{"formula": "Ti3V2O9", "sg": "C2/c", "xc": "r2SCAN+U", "electron DOS mass mde [m₀]": 6.2, "300 K effective density of conduction-band states NC [cm^-3]": 3.8e+20, "energy of the next same-spin conduction band above the lowest conduction band [eV]": 0.19, "effective hole mass [m₀]": 11, "mdh* [m₀]": 10, "effective density of states in the valence band at 300 K [cm^-3]": 8.1e+20}
{"formula": "Pd3V2S8", "sg": "Pbam, #55", "xc": "r²SCAN", "electron DOS mass mde [m₀]": 2.4, "300 K effective density of conduction-band states NC [cm^-3]": 9.3e+19, "energy difference between the first and second conduction bands [eV]": 0.00, "effective hole mass [m₀]": 1.4, "mdh* [m₀]": 2.7, "effective density of states in the valence band at 300 K [cm^-3]": 1.1e+20}
{"formula": "C6H4Cl2CuN2", "sg": "P21/c, #14", "xc": "r2SCAN+rVV10", "electron DOS mass mde [m₀]": 18, "300 K effective density of conduction-band states NC [cm^-3]": 1.9e+21, "energy of the next same-spin conduction band above the lowest conduction band [eV]": 0.00, "effective hole mass [m₀]": 4.0, "mdh* [m₀]": 6.4, "effective density of states in the valence band at 300 K [cm^-3]": 4.1e+20}
{"formula": "Ti17O24N6", "sg": "C2, #5", "xc": "r2SCAN+U", "electron DOS mass mde [m₀]": 8.4, "300 K effective density of conduction-band states NC [cm^-3]": 6.1e+20, "energy of the next same-spin conduction band above the lowest conduction band [eV]": 0.00, "effective hole mass [m₀]": 9.9, "mdh* [m₀]": 9.7, "effective density of states in the valence band at 300 K [cm^-3]": 7.6e+20}
{"formula": "AcNiTcO6", "sg": "P312", "xc": "r2SCAN+U", "electron DOS mass mde [m₀]": 0.49, "300 K effective density of conduction-band states NC [cm^-3]": 8.5e+18, "energy of the next same-spin conduction band above the lowest conduction band [eV]": 0.53, "separation between the spin-up and spin-down conduction band minima [eV]": 0.14, "effective hole mass [m₀]": 3.7, "mdh* [m₀]": 3.4}
{"formula": "Rb2Pu(BO3)2", "sg": "R-3m", "xc": "r²SCAN", "electron DOS mass mde [m₀]": 3.8, "300 K effective density of conduction-band states NC [cm^-3]": 1.8e+20, "energy of the next same-spin conduction band above the lowest conduction band [eV]": 0.26, "separation between the spin-up and spin-down conduction band minima [eV]": 0.99, "effective hole mass [m₀]": 2.2, "mdh* [m₀]": 3.1}
{"formula": "Na3Pb2US6", "sg": "C2/m, #12", "xc": "r²SCAN", "electron DOS mass mde [m₀]": 19, "300 K effective density of conduction-band states NC [cm^-3]": 2.1e+21, "energy of the next same-spin conduction band above the lowest conduction band [eV]": 0.00, "effective hole mass [m₀]": 29, "mdh* [m₀]": 23, "effective density of states in the valence band at 300 K [cm^-3]": 2.7e+21}
{"formula": "Mn3Cr(PO4)6", "sg": "R3, #146", "xc": "r2SCAN+U", "electron DOS mass mde [m₀]": 6.6, "300 K effective density of conduction-band states NC [cm^-3]": 4.2e+20, "energy of the next same-spin conduction band above the lowest conduction band [eV]": 0.00, "separation between the spin-up and spin-down conduction band minima [eV]": 1.11, "effective hole mass [m₀]": 9.8, "mdh* [m₀]": 11}
{"formula": "CdSbO2I", "sg": "P21/m, #11", "xc": "r²SCAN", "electron DOS mass mde [m₀]": 0.57, "300 K effective density of conduction-band states NC [cm^-3]": 1.1e+19, "energy difference between the first and second conduction bands [eV]": 0.72, "effective hole mass [m₀]": 0.85, "mdh* [m₀]": 1.5, "effective density of states in the valence band at 300 K [cm^-3]": 4.8e+19}
{"formula": "C18H28N4O2S2Si", "sg": "P-1", "xc": "r2SCAN+rVV10", "electron DOS mass mde [m₀]": 10, "300 K effective density of conduction-band states NC [cm^-3]": 7.9e+20, "energy difference between the first and second conduction bands [eV]": 0.01, "effective hole mass [m₀]": 8.0, "mdh* [m₀]": 8.0, "effective density of states in the valence band at 300 K [cm^-3]": 5.6e+20}
{"formula": "YCuTe2", "sg": "P-421m, #113", "xc": "r2SCAN+rVV10", "electron DOS mass mde [m₀]": 0.71, "300 K effective density of conduction-band states NC [cm^-3]": 1.5e+19, "energy difference between the first and second conduction bands [eV]": 0.04, "effective hole mass [m₀]": 0.53, "mdh* [m₀]": 0.85, "effective density of states in the valence band at 300 K [cm^-3]": 2e+19}
{"formula": "SrCaF4", "sg": "R-3m, #166", "xc": "r²SCAN", "electron DOS mass mde [m₀]": 0.54, "300 K effective density of conduction-band states NC [cm^-3]": 1e+19, "energy difference between the first and second conduction bands [eV]": 2.21, "effective hole mass [m₀]": 3.5, "mdh* [m₀]": 9.3, "effective density of states in the valence band at 300 K [cm^-3]": 7.1e+20}
{"formula": "Ga2GeTe4", "sg": "I-4", "xc": "r2SCAN+rVV10", "electron DOS mass mde [m₀]": 0.47, "300 K effective density of conduction-band states NC [cm^-3]": 8e+18, "energy difference between the first and second conduction bands [eV]": 0.48, "effective hole mass [m₀]": 0.51, "mdh* [m₀]": 1.7, "effective density of states in the valence band at 300 K [cm^-3]": 5.8e+19}
{"formula": "RbNaTlF3", "sg": "P21/m, #11", "xc": "r²SCAN", "electron DOS mass mde [m₀]": 3.1, "300 K effective density of conduction-band states NC [cm^-3]": 1.4e+20, "energy difference between the first and second conduction bands [eV]": 0.00, "effective hole mass [m₀]": 2.2, "mdh* [m₀]": 8.3, "effective density of states in the valence band at 300 K [cm^-3]": 6e+20}
{"formula": "MgCoO(PO4)", "sg": "P-1, #2", "xc": "r2SCAN+U", "electron DOS mass mde [m₀]": 7.3, "300 K effective density of conduction-band states NC [cm^-3]": 5e+20, "energy of the next same-spin conduction band above the lowest conduction band [eV]": 0.04, "separation between the spin-up and spin-down conduction band minima [eV]": 0.08, "effective hole mass [m₀]": 1.2, "mdh* [m₀]": 1.2}
{"formula": "Rb2Ni(H2P2O7)2·2H2O", "sg": "P-1", "xc": "r2SCAN+U", "electron DOS mass mde [m₀]": 10, "300 K effective density of conduction-band states NC [cm^-3]": 8e+20, "energy of the next same-spin conduction band above the lowest conduction band [eV]": 0.01, "separation between the spin-up and spin-down conduction band minima [eV]": 0.62, "effective hole mass [m₀]": 12, "mdh* [m₀]": 11}
{"formula": "C19H15NO4", "sg": "P-1, #2", "xc": "r2SCAN+rVV10", "electron DOS mass mde [m₀]": 4.2, "300 K effective density of conduction-band states NC [cm^-3]": 2.2e+20, "energy difference between the first and second conduction bands [eV]": 0.30, "effective hole mass [m₀]": 10, "mdh* [m₀]": 6.5, "effective density of states in the valence band at 300 K [cm^-3]": 4.1e+20}
{"formula": "NaLi2PaS4", "sg": "P2/m, #10", "xc": "r²SCAN", "electron DOS mass mde [m₀]": 13, "300 K effective density of conduction-band states NC [cm^-3]": 1.1e+21, "energy difference between the first and second conduction bands [eV]": 0.10, "effective hole mass [m₀]": 1.4, "mdh* [m₀]": 4.2, "effective density of states in the valence band at 300 K [cm^-3]": 2.2e+20}
{"formula": "Sr2CeNpN4", "sg": "P2/m, #10", "xc": "r²SCAN", "electron DOS mass mde [m₀]": 1.2, "300 K effective density of conduction-band states NC [cm^-3]": 3.2e+19, "energy of the next same-spin conduction band above the lowest conduction band [eV]": 0.00, "separation between the spin-up and spin-down conduction band minima [eV]": 0.13, "effective hole mass [m₀]": 1.4, "mdh* [m₀]": 0.89}
{"formula": "γ-Ge3N4", "sg": "Fd-3m", "xc": "r²SCAN", "electron DOS mass mde [m₀]": 0.88, "300 K effective density of conduction-band states NC [cm^-3]": 2.1e+19, "energy difference between the first and second conduction bands [eV]": 0.00, "effective hole mass [m₀]": 1.1, "mdh* [m₀]": 9.0, "effective density of states in the valence band at 300 K [cm^-3]": 6.8e+20}
{"formula": "MnSc2PuO8", "sg": "Cmmm, #65", "xc": "r²SCAN", "electron DOS mass mde [m₀]": 1.0, "300 K effective density of conduction-band states NC [cm^-3]": 2.6e+19, "energy of the next same-spin conduction band above the lowest conduction band [eV]": 0.30, "separation between the spin-up and spin-down conduction band minima [eV]": 0.75, "effective hole mass [m₀]": 3.1, "mdh* [m₀]": 6.9}
{"formula": "RbPa(BO3)2", "sg": "C2/c", "xc": "r²SCAN", "electron DOS mass mde [m₀]": 44, "300 K effective density of conduction-band states NC [cm^-3]": 7.2e+21, "energy difference between the first and second conduction bands [eV]": 0.00, "effective hole mass [m₀]": 4.1, "mdh* [m₀]": 11, "effective density of states in the valence band at 300 K [cm^-3]": 9.3e+20}
{"formula": "Na4CaP2", "sg": "R-3m, #166", "xc": "r²SCAN", "electron DOS mass mde [m₀]": 0.18, "300 K effective density of conduction-band states NC [cm^-3]": 1.9e+18, "energy difference between the first and second conduction bands [eV]": 1.41, "effective hole mass [m₀]": 0.83, "mdh* [m₀]": 2.7, "effective density of states in the valence band at 300 K [cm^-3]": 1.1e+20}
{"formula": "K2Cu2PdBr6", "sg": "C2/m, #12", "xc": "r2SCAN+rVV10", "electron DOS mass mde [m₀]": 4.7, "300 K effective density of conduction-band states NC [cm^-3]": 2.6e+20, "energy difference between the first and second conduction bands [eV]": 2.87, "effective hole mass [m₀]": 3.5, "mdh* [m₀]": 4.3, "effective density of states in the valence band at 300 K [cm^-3]": 2.2e+20}
{"formula": "Bi2MgO4", "sg": "P42/mbc, #135", "xc": "r²SCAN", "electron DOS mass mde [m₀]": 2.5, "300 K effective density of conduction-band states NC [cm^-3]": 9.9e+19, "energy difference between the first and second conduction bands [eV]": 0.00, "effective hole mass [m₀]": 2.1, "mdh* [m₀]": 4.6, "effective density of states in the valence band at 300 K [cm^-3]": 2.5e+20}
{"formula": "RbInAs2O7", "sg": "P-1, #2", "xc": "r²SCAN", "electron DOS mass mde [m₀]": 0.44, "300 K effective density of conduction-band states NC [cm^-3]": 7.4e+18, "energy difference between the first and second conduction bands [eV]": 1.47, "effective hole mass [m₀]": 35, "mdh* [m₀]": 16, "effective density of states in the valence band at 300 K [cm^-3]": 1.7e+21}
{"formula": "Sr3Ca5Te8", "sg": "R-3m", "xc": "r2SCAN+rVV10", "electron DOS mass mde [m₀]": 0.74, "300 K effective density of conduction-band states NC [cm^-3]": 1.6e+19, "energy difference between the first and second conduction bands [eV]": 0.01, "effective hole mass [m₀]": 0.62, "mdh* [m₀]": 1.0, "effective density of states in the valence band at 300 K [cm^-3]": 2.6e+19}
{"formula": "K2Sc2PaS6", "sg": "C2/m", "xc": "r2SCAN+rVV10", "electron DOS mass mde [m₀]": 1.8, "300 K effective density of conduction-band states NC [cm^-3]": 6e+19, "energy of the next same-spin conduction band above the lowest conduction band [eV]": 0.09, "separation between the spin-up and spin-down conduction band minima [eV]": 0.09, "effective hole mass [m₀]": 27, "mdh* [m₀]": 8.8}
{"formula": "Na2CaRuCl8", "sg": "P2/m, #10", "xc": "r2SCAN+rVV10", "electron DOS mass mde [m₀]": 9.6, "300 K effective density of conduction-band states NC [cm^-3]": 7.5e+20, "energy of the next same-spin conduction band above the lowest conduction band [eV]": 0.00, "effective hole mass [m₀]": 43, "mdh* [m₀]": 17, "effective density of states in the valence band at 300 K [cm^-3]": 1.7e+21}
{"formula": "CsInPo2", "sg": "I4/mcm, #140", "xc": "r2SCAN+rVV10", "electron DOS mass mde [m₀]": 0.49, "300 K effective density of conduction-band states NC [cm^-3]": 8.6e+18, "energy difference between the first and second conduction bands [eV]": 1.08, "effective hole mass [m₀]": 0.86, "mdh* [m₀]": 1.7, "effective density of states in the valence band at 300 K [cm^-3]": 5.4e+19}
{"formula": "HfSnBr6", "sg": "P-31c", "xc": "r2SCAN+rVV10", "electron DOS mass mde [m₀]": 20, "300 K effective density of conduction-band states NC [cm^-3]": 2.2e+21, "energy difference between the first and second conduction bands [eV]": 0.00, "effective hole mass [m₀]": 2.3, "mdh* [m₀]": 5.8, "effective density of states in the valence band at 300 K [cm^-3]": 3.5e+20}
{"formula": "Tl3PO4", "sg": "P63, #173", "xc": "r²SCAN", "electron DOS mass mde [m₀]": 2.1, "300 K effective density of conduction-band states NC [cm^-3]": 7.5e+19, "energy difference between the first and second conduction bands [eV]": 0.29, "effective hole mass [m₀]": 1.4, "mdh* [m₀]": 4.4, "effective density of states in the valence band at 300 K [cm^-3]": 2.3e+20}